Computed values

| Formula | Space group | System | Theory | Remark | Energy difference ΔE with respect to the C2/c ordered configuration [meV/atom] |
|---|---|---|---|---|---|
| monoclinic Ti3CN2 | C2/m, no. 12 | Immm order | LDA | doubtful: it includes the strain energy of another functional's geometry | 1.056 |